DFT results

O impurity at the coincidence-matched Mo(110)/bilayer-graphene heterointerface, area per solute 1.12 nm², commensurate at 16:22 surface cells, twist angle of 6.2°, in-plane strains of -0.1% and -2.6% in the graphene | r2SCAN+rVV10 (remark: not checked against measurements; an idealized interface, with no sites tried inside the graphene) | free-surface segregation energy from an interstitial site in bulk Mo (negative if bound) (solute on the graphene fracture surface) 1.10 eV